{"compound": "monoclinic InSe", "space_group": "C2/m", "method": "r2SCAN+rVV10", "density [g/cm³]": 6.04, "energy above competing phases [meV/atom]": 14, "cohesive energy [eV/atom]": 3.31, "measured": "InSe (phase not stated): density = 5.55 g/cm³"}
{"compound": "CdI2 (cadmium iodide)", "space_group": "Pmma", "method": "optB86b-vdW", "energy of formation [eV per atom]": -0.54, "measured": "CdI2 (phase not stated): formation enthalpy = -48.4 kcal/mol, or -0.7 eV/atom (298 K)"}
{"compound": "TcIrSn4", "space_group": "P4/mmm", "method": "DFT (PBE)", "density [g/cm³]": 9.45, "energy above competing phases [meV/atom]": 164, "cohesive energy [eV/atom]": 4.48, "states at Fermi level [per eV per atom]": 0.92}
{"compound": "LaLu5Rh4", "space_group": "P4/mmm", "method": "DFT (r2SCAN)", "density [g/cm³]": 11.05, "energy above competing phases [meV/atom]": 37, "cohesive energy [eV/atom]": 5.54, "states at Fermi level [per eV per atom]": 0.56}
{"compound": "KIO3 (potassium iodate)", "space_group": "P6_3", "method": "DFT (r2SCAN)", "net moment [μB per atom]": 0.00}
{"compound": "Rb2GeBr4", "space_group": "I4/mmm", "method": "r2SCAN+rVV10", "net moment [μB per atom]": 0.00}
{"compound": "Mg2PbP2", "space_group": "P-3m1", "method": "DD-r2SCANH with spin-orbit coupling", "theoretical band gap [eV]": 0.86}
{"compound": "Ga3Al2P3S3", "space_group": "Pmm2", "method": "DFT (r2SCAN)", "density-of-states mass of the electrons [mₑ]": 0.53, "electron mass in the lightest direction [mₑ]": 0.40, "electron mass in the heaviest direction [mₑ]": 0.75, "electrons' distance to the next band at their edge [eV]": 0.22, "density-of-states mass of the holes [mₑ]": 3.28, "hole mass in the lightest direction [mₑ]": 0.46}
{"compound": "NaCuTe", "space_group": "P4/nmm", "method": "hybrid DFT (HSE06)", "theoretical band gap [eV]": 1.74}
{"compound": "LiSrBi2Br", "space_group": "I4/mmm", "method": "r2SCAN+rVV10", "width of the hyperbolic range of photon energy [eV]": 1.56, "chroma C*": 10, "lightness L*": 84, "redness a*": 0.00, "yellowness b*": 10, "least plasma energy over polarisations [eV]": 0.39}
{"compound": "CuS (copper monosulfide)", "space_group": "R-3m", "method": "r2SCAN+rVV10", "density [g/cm³]": 4.64, "cohesive energy [eV/atom]": 3.69, "states at Fermi level [per eV per atom]": 0.294, "measured": "CuS (P63/mmc): cohesive energy = 3.473 eV per atom (298.15 K, atomisation enthalpy at 298 K); CuS (covellite, P63/mmc): density = 4.682 g/cm³ (298 K, X-ray density)"}
{"compound": "rutile titanium dioxide", "space_group": "P4_2/mnm", "method": "hybrid DFT (HSE06)", "theoretical least direct gap [eV]": 3.36, "measured": "smallest direct gap = 3.2 eV (rutile)"}